Calculated properties

Task: estimate the r²SCAN+rVV10 result for Al₅Sb₃Te₃ [Pmm2, #25].
Answer: crystal density 4.36 g/cm3, energy relative to competing phases 7 meV/atom and E_coh per atom 3.51 eV/atom

Task: estimate the r2SCAN meta-GGA result for SbSe₂ [C2/m, #12].
Answer: crystal density 5.35 g/cm3, energy relative to competing phases 0 meV/atom and E_coh per atom 2.77 eV/atom

Q: What does r2SCAN meta-GGA give for AlGeO₃ [P-31m, #162]?
A: The crystal density is 3.93 g/cm3, the energy relative to competing phases is 374 meV/atom and the E_coh per atom is 5.31 eV/atom.

Q: What does r²SCAN+rVV10 give for La3ZrSb5 [P63/mcm]?
A: The crystal density is 7.24 g/cm3, the energy relative to competing phases is -16 meV/atom, the E_coh per atom is 4.88 eV/atom and the electronic density of states at the Fermi level N(E_F) is 0.35 per eV per atom.

Task: estimate the r2SCAN meta-GGA result for BaCd₂O₃ [Immm, #71].
Answer: crystal density 7.08 g/cm3, energy relative to competing phases 20 meV/atom and E_coh per atom 3.87 eV/atom

Q: What does r²SCAN+U give for ZrV₃O₉ [Cc, #9]?
A: The crystal density is 2.92 g/cm3 and the energy relative to competing phases is 50 meV/atom.

Task: estimate the r²SCAN+rVV10 result for Pb₂Ti₃O₈ [C2/m, #12].
Answer: crystal density 6.43 g/cm3, energy relative to competing phases 39 meV/atom and E_coh per atom 6.11 eV/atom

Task: estimate the HSE06 hybrid DFT result for Ga₇AlAs₈ [F-43m, #216].
Answer: crystal density 5.05 g/cm3 and energy relative to competing phases 1 meV/atom